Computed values

## SiO2 (silica) (#12), Al substitutional on Si (Al_Si) (site 2 of 3), 1 in 12
r²SCAN+D4 results
total spin moment per cell: 1 Bohr magnetons
maximum atom-resolved spin moment: 0.182 Bohr magnetons

## TaCa2Na3O6 (#70), Cl substitutional on O (Cl_O) (site 1 of 2), 1 in 12
HLE17 results
total spin moment per cell: 0.994 Bohr magnetons

## Hf3GeO8 (#10), neutral vacant Hf site (Va_Hf) (site 2 of 2), 24-atom cell
DFT-PBEsol results
remark: doubtful: the moment doesn't fit the electron count, so bands are partly filled on this k-mesh
total spin moment per cell: 3.871 Bohr magnetons
maximum atom-resolved spin moment: 0.684 Bohr magnetons

## CrNaSe2 (#164), Ni substitutional on Cr (Ni_Cr), 1 in 9
r²SCAN+rVV10 results
total spin moment per cell: 25 Bohr magnetons
maximum atom-resolved spin moment: 3.060 Bohr magnetons

## Ca3Li4Si2N6 (#12), neutral Li-on-Ca antisite (Li_Ca) (8-fold site), 30-atom cell
DFT-r2SCAN results
remark: doubtful: the moment doesn't fit the electron count, so bands are partly filled on this k-mesh
total spin moment per cell: 0.668 Bohr magnetons
maximum atom-resolved spin moment: 0.056 Bohr magnetons

## AlGa2P3 (#6), neutral vacant Ga site (Va_Ga) (site 4 of 4), 24-atom cell
DFT-r2SCAN results
remark: doubtful: the moment doesn't fit the electron count, so bands are partly filled on this k-mesh
total spin moment per cell: 1.406 Bohr magnetons
maximum atom-resolved spin moment: 0.228 Bohr magnetons

## AgZn3GaS5 (P1), B substituting for Zn (site 1 of 6), 1 in 12
DFT-r2SCAN results
total spin moment per cell: 1 Bohr magnetons
maximum atom-resolved spin moment: 0.235 Bohr magnetons

## Ruddlesden-Popper Sr2TiO4 (I4/mmm), Lu substituting for Sr, 1 in 10
DFT-r2SCAN results
remark: doubtful
total spin moment per cell: 0.111 Bohr magnetons
maximum atom-resolved spin moment: 0.018 Bohr magnetons

## LaNbO4 (P2/c), neutral La vacancy, 24-atom cell
DFT-r2SCAN results
total spin moment per cell: 3 Bohr magnetons
maximum atom-resolved spin moment: 0.494 Bohr magnetons

## CaF2 (Fm-3m), Pd substituting for Ca, 1 in 8
AM05 results
total spin moment per cell: 2 Bohr magnetons
maximum atom-resolved spin moment: 1.369 Bohr magnetons

## KICl2 (potassium dichloroiodate) (#166), neutral interstitial H (H_i), 28-atom cell
r²SCAN+rVV10 results
total spin moment per cell: 1 Bohr magnetons
maximum atom-resolved spin moment: 0.326 Bohr magnetons

## wolframite-type magnesium molybdate (#13), Si substitutional on O (Si_O) (next to 1 Mg and 2 Mo), 1 in 16
vdW-DF-cx results
total spin moment per cell: 0.000 Bohr magnetons
maximum atom-resolved spin moment: 0.526 Bohr magnetons

## NiLaO3 (#74), Zn substitutional on Ni (Zn_Ni), 1 in 8
DFT-r2SCAN results
remark: doubtful: two programs disagree under PBEsol
total spin moment per cell: 6 Bohr magnetons

## FeCuCl3Br (#1), Mn substitutional on Fe (Mn_Fe), 1 in 4
DFT-r2SCAN results
total spin moment per cell: 1 Bohr magnetons
maximum atom-resolved spin moment: 4.159 Bohr magnetons

## Nb6Mg3O11 (#164), Zr substitutional on Nb (Zr_Nb), 1 in 12
r²SCAN+D3(BJ) results
total spin moment per cell: 1 Bohr magnetons
maximum atom-resolved spin moment: 0.094 Bohr magnetons

## NaSnGaF6 (P312), neutral F vacancy, 27-atom cell
WC results
total spin moment per cell: 1 Bohr magnetons
maximum atom-resolved spin moment: 0.475 Bohr magnetons

## SnMnSr (#129), neutral vacant Sn site (Va_Sn), 24-atom cell
DFT-r2SCAN results
remark: doubtful
total spin moment per cell: 0.000 Bohr magnetons

## BiScTe3, neutral vacant Sc site (Va_Sc) in a sheet, 35-atom cell
DFT-PBEsol results
remark: doubtful: the moment doesn't fit the electron count, so bands are partly filled on this k-mesh
total spin moment per cell: 2 Bohr magnetons
maximum atom-resolved spin moment: 0.263 Bohr magnetons

## ZnLiRbO2 (#12), Au substitutional on Zn (Au_Zn), 1 in 6
DFT-PBEsol results
total spin moment per cell: 1 Bohr magnetons
maximum atom-resolved spin moment: 0.276 Bohr magnetons

## CaV2O6 (calcium metavanadate) (#12), Ta substitutional on Ca (Ta_Ca), 25% Ta
GAM results
remark: doubtful: the moment doesn't fit the electron count, so bands are partly filled on this k-mesh
total spin moment per cell: 2.31 Bohr magnetons
maximum atom-resolved spin moment: 0.569 Bohr magnetons

## Sn4GeS5Se5, neutral vacant S site (Va_S) (site 1 of 5) in a sheet, 30-atom cell
DFT-PBEsol results
remark: doubtful: the moment doesn't fit the electron count, so bands are partly filled on this k-mesh
total spin moment per cell: 0.667 Bohr magnetons
maximum atom-resolved spin moment: 0.097 Bohr magnetons

## KCeSiS4 (P21), P substituting for S (site 2 of 4), 12.5% P
PBEsol+SOC results
remark: doubtful: the moment doesn't fit the electron count, so bands are partly filled on this k-mesh
total spin moment per cell: 0.857 Bohr magnetons
maximum atom-resolved spin moment: 0.483 Bohr magnetons
maximum absolute local orbital moment: 0.542 Bohr magnetons

## Bi2O2Se (I4/mmm), Re substituting for Bi, 1 in 18
DFT-r2SCAN results
total spin moment per cell: 2 Bohr magnetons

## BaBiO3 (barium bismuthate) (#146), Sn substitutional on Bi (Sn_Bi) (site 2 of 2), 1 in 8
DFT-PBEsol results
total spin moment per cell: 1 Bohr magnetons
maximum atom-resolved spin moment: 0.136 Bohr magnetons

## Ga2Al3N5 (I-4m2), neutral N vacancy (next to 4 Ga), 50-atom cell
DFT-r2SCAN results
total spin moment per cell: 1 Bohr magnetons
maximum atom-resolved spin moment: 0.042 Bohr magnetons

## MnMg2Cl6, neutral Mn-on-Mg antisite (Mn_Mg) in a sheet, 27-atom cell
vdW-DF results
total spin moment per cell: 20 Bohr magnetons
maximum atom-resolved spin moment: 4.621 Bohr magnetons

## PtCa6O8 (#225), neutral interstitial Li (Li_i), 30-atom cell
DFT-PBEsol results
remark: doubtful
total spin moment per cell: 1 Bohr magnetons
maximum atom-resolved spin moment: 0.496 Bohr magnetons

## NbAlMg4O8 (#216), neutral vacant Nb site (Va_Nb), 56-atom cell
rev-vdW-DF2 results
total spin moment per cell: 5.001 Bohr magnetons
maximum atom-resolved spin moment: 0.667 Bohr magnetons

## RuCeSiH (#129), neutral vacant H site (Va_H), 32-atom cell
N12 results
total spin moment per cell: 6.666 Bohr magnetons
maximum atom-resolved spin moment: 0.750 Bohr magnetons

## BaTl2S2 (R-3m), Cd substituting for Tl, 1 in 14
BEEF-vdW results
total spin moment per cell: 0.999 Bohr magnetons
maximum atom-resolved spin moment: 0.142 Bohr magnetons

## AlGa2Ag3Se6 (#82), Hg substitutional on Ga (Hg_Ga) (site 2 of 3), 1 in 4
MVS results
remark: doubtful: the moment doesn't fit the electron count, so bands are partly filled on this k-mesh
total spin moment per cell: 0.674 Bohr magnetons
maximum atom-resolved spin moment: 0.068 Bohr magnetons

## beta-lutetium pyrosilicate, Rh substitutional on Si (Rh_Si), 25% Rh
PBEsol+SOC results
total spin moment per cell: 0.988 Bohr magnetons
maximum atom-resolved spin moment: 0.538 Bohr magnetons
maximum absolute local orbital moment: 0.061 Bohr magnetons